NbSn2PtSe8 (space group P2/m) | rev-vdW-DF2 | electronic density of states near the Fermi level (within about 0.4 eV) 0.403 states/eV per atom
CePdSb (space group P63/mmc) | DFT (r2SCAN) | electronic density of states near the Fermi level (within about 0.4 eV) 0.660 states/eV per atom | degree of spin polarisation around EF 64.69 % | largest atomic spin magnetic moment 0.979 μB; vs observed: CePdSb (phase not stated): ordered moment = 0.9 μB (for Ce, low temperature)
CaZrFe4Si4 (space group P4/mmm), Ge on the Si site (5-fold site), 1 out of 16 | DFT (r2SCAN) (remark: doubtful: it relaxed to a cell whose proportions differ from the given one's by over 8%) | electronic density of states near the Fermi level (within about 0.4 eV) 0.452 states/eV per atom | degree of spin polarisation around EF -8.66 % | total magnetic moment per cell 39.52 μB | largest atomic spin magnetic moment 2.602 μB
PdAu3Cu3Sn5 (space group Cm), neutral Sn-site vacancy (site 1 of 5), 36 atoms/cell | DFT (LDA) (remark: doubtful: a label or description may not fit the structure that was computed) | electronic density of states near the Fermi level (within about 0.4 eV) 0.414 states/eV per atom